When the (010) Sr3CaSn4O12 surface (#6) (outermost layer 2 O, subsurface 2 Sn, from the bulk band edges) is calculated with HSE06 hybrid DFT, the E_vac − E_CBM is 3.34 eV. When CmSI (#166) is calculated with r2SCAN+rVV10, the χ (monolayer) is 3.87 eV, the layer thickness between outermost atomic planes is 7.59 Å, the strain ε of the layer when freed from the bulk is 0.0 %, the basal spacing of the crystal is 10.90 Å and the shortest interatomic distance between layers is 4.23 Å. We ran HSE06 hybrid DFT on S on Si's site in Cu2SiS3 (Cmc21) (remark: further charges may be stable) and found that its (0/-1) level relative to the valence band maximum is 0.54 eV, its (0/-1) level's depth below the conduction band minimum is 1.92 eV, its (-1/-2) level relative to the valence band maximum is 1.40 eV and its (-1/-2) level's depth below the conduction band minimum is 1.06 eV. When the random-alloy phase of Rh0.5Co1.5MnSn (#225) is calculated with r2SCAN meta-GGA, the average magnitude of the local Co spin moment (atomic spheres) is 1.21 Bohr magnetons, the average magnitude of the local Rh spin moment (atomic spheres) is 0.21 Bohr magnetons, the average magnitude of the local Mn spin moment (atomic spheres) is 3.54 Bohr magnetons and the average magnitude of the local Sn spin moment (atomic spheres) is 0.05 Bohr magnetons. When the (001) surface of La2AgBiS5 (Pnma) (ending in Ag over S) is calculated with r2SCAN meta-GGA, the surface relaxation Δz of the outer Ag atoms (relative to the slab center, outward positive) is -0.41 Å. When the (100) NaAg2 surface (#227) (outermost layer half a plane of Ag, subsurface Na) is calculated with r2SCAN meta-GGA, the mean of the two principal surface stresses (tension positive) is 0.5 N/m. When a tungsten antisite on the molybdenum site in W2MoSe2S4 (#187) (under the most favorable growth conditions for the defect) is calculated with r2SCAN+rVV10 with HSE06 band edges, the E_form at the VBM (q = 0) is 0.02 eV. When the random-alloy phase of ZrSi0.9Ge0.1O4 (#88) is calculated with r2SCAN meta-GGA, the mixing energy is 1.7 meV/atom, the symmetric Margules parameter W is 0.115 eV per shared site, the volumetric mass density is 5.24 g/cc and the unit-cell volume increase over the Vegard value is 0.0 %.